Compound & Space group & Theory & Remark & E$_{form}$ [eV atom⁻¹] \\
\hline
Al$_{2}$AsGaIn$_{3}$N$_{3}$P$_{2}$ & P1, no. 1 & PBEsol & - & -0.19 \\
A15 SnTa$_{3}$ & - & HSE06 & doubtful: it includes the strain energy of another functional's geometry & -0.14 \\